compound; space group; theory; remark; result
Al4PAs3; I-42m; AK13; -; directionally averaged hole effective mass (harmonic mean) 0.372 mₑ
ScIn5N6; P3m1; DFT (LDA); -; directionally averaged hole effective mass (harmonic mean) 0.211 mₑ
Ca2LaFeO6; Fm-3m; DFT (PBEsol); "not the ground state; doubtful"; directionally averaged hole effective mass (harmonic mean) 1.884 mₑ
K2AuI; Fm-3m; DFT (PBEsol); -; "directionally averaged hole effective mass (harmonic mean) 0.541 mₑ; Voigt–Reuss–Hill shear modulus 8.81 GPa; VRH Young's modulus 22.33 GPa; single-crystal elastic constant C11 31.73 GPa; single-crystal elastic constant C12 8.13 GPa"
ordered Ca0.2Sr0.8Se0.6S0.4; Cm; DFT (r2SCAN); -; directionally averaged hole effective mass (harmonic mean) 0.503 mₑ
LuCuSnS3; P21/m; DFT (PBEsol); -; directionally averaged hole effective mass (harmonic mean) 0.620 mₑ
Sr2Cu2MgO2S2; I4/mmm; DFT (PBEsol); doubtful; directionally averaged hole effective mass (harmonic mean) 0.746 mₑ
BeZnTe2; I-42d; DFT (LDA); -; directionally averaged hole effective mass (harmonic mean) 0.253 mₑ
TlTaF6; R-3m; DFT (PBEsol); -; "directionally averaged hole effective mass (harmonic mean) 1.372 mₑ; Voigt–Reuss–Hill shear modulus 6.26 GPa; VRH Young's modulus 16.72 GPa; single-crystal elastic constant C11 31.49 GPa; single-crystal elastic constant C12 17.10 GPa"
In2Ga5P4As3; Cm; DFT (r2SCAN); -; directionally averaged hole effective mass (harmonic mean) 0.186 mₑ
Th2As2Se; P-3m1; mBEEF; doubtful; directionally averaged hole effective mass (harmonic mean) 0.663 mₑ
Na2CdSnSe3S; P1; DFT (LDA); -; directionally averaged hole effective mass (harmonic mean) 0.488 mₑ